Calculated properties

Crystal	Space group	System	Functional	Average volume per atom [Å³/atom]
tetragonal CsIn3Sb2Te2	I-4m2	-	r2SCAN+rVV10	37.3
triclinic Bi5V3O15	P1	-	r2SCAN+U	14.0
tetragonal CoTaO4	I41md	-	r2SCAN+U	10.9
cubic SbTe	Fm-3m	-	r2SCAN+rVV10	30.8
Co3P	Cmcm	-	DFT (r2SCAN)	11.2
rhombohedral NaRhS2	R-3m	-	DFT (r2SCAN)	17.6
monoclinic ordered GeSe0.5S0.5	P21/m	-	r2SCAN+rVV10	22.4
hexagonal Ca5Sm2Rh	P-6m2	non-spin-polarized	DFT (r2SCAN)	37.6
orthorhombic W5O12F2	Cmmm	-	DFT (r2SCAN)	13.9
rhombohedral SrZr(BO3)2	R-3	-	DFT (r2SCAN)	12.2
tetragonal KPd2Te2	I4/mmm	-	DFT-PBEsol	25.0
trigonal YbMg8V3O12	P-3m1	-	r2SCAN+U	9.8